Simulation summary

Calculations on Zn on La's site in hexagonal La2O3 [P-3m1] (charge +2, spin 3/2, about C3v symmetry, nucleus: La with 7 O at 2.34 to 2.76 Å, 2.75 Å from the atom with the most spin, mean of 3 alike) with DD-PBE0 on HSE06 geometries (remark: a lower, rearranged state exists; the ground state is unsure; the isotropic part lacks core polarization) yield a ¹³⁹La Fermi contact hyperfine coupling of -7.59 MHz and an anisotropic HF constant b of ¹³⁹La (defined by A∥ = a + 2b) of 0.63 MHz. Calculations on La on Hf's site next to Y on Hf's site in HfZrO4 [Pc] (polar orthorhombic phase, Hf and Zr in alternate (001) planes, charge -1, spin 1/2, about C1 symmetry, nucleus: La with 8 O at 2.29 to 2.98 Å, part of the defect, 2.29 Å from the atom with the most spin) with DD-PBE0 on HSE06 geometries (remark: this charge is never the stable one; the isotropic part lacks core polarization) yield a ¹³⁹La Fermi contact hyperfine coupling of 127 MHz and an anisotropic HF constant b of ¹³⁹La (defined by A∥ = a + 2b) of 53.1 MHz.